DFT results

r²SCAN+U predicts that SrMnF4 [No. 140] has an in-plane electron effective mass m*_ab of 0.59 m_e and a m_e*[001] of 0.63 m_e.

r²SCAN predicts that AcMg2TaN4 [Pmn21] has an electron effective mass m_e* along the a direction of 0.38 m_e, an electron effective mass along the b axis of 0.53 m_e and a m_e*[001] of 0.57 m_e.

r²SCAN+rVV10 gives SrSn2Se3 [No. 26] an electron effective mass m_e* along the a direction of 0.19 m_e, a m_e*[001] of 0.19 m_e and an electron effective mass along the b axis of 0.36 m_e.

r²SCAN predicts that CaMoN3 [C2/m] has an electron effective mass along the b axis of 2.1 m_e, an electron effective mass in a direction tilted 9 degrees from the a axis of 2.2 m_e and an effective mass of electrons at an angle of 9° to the normal of the ab plane of 6.9 m_e.